Simulation summary

Fe2FrCl7 (space group Cm, no. 8); r²SCAN+U; ρ: 3.08 g/cm³; E_hull (compound itself excluded from the hull): 21 meV per atom
Au2PtO5 (space group Imma, no. 74), nonmagnetic calculation; DFT-r2SCAN; ρ: 9.47 g/cm³; cohesive energy: 3.56 eV atom⁻¹; DOS at the Fermi level: 0.453 per eV per atom